Simulation summary

B2GP-PLYP-D3(BJ)//ωB97X-D3(BJ) gives the gas-phase dissociative electron attachment e⁻ + SbH(iPr)2 → SbH(iPr) + iPr⁻ (remark: not checked against measurements) a thermochemical onset at 0 K of 2.50 eV.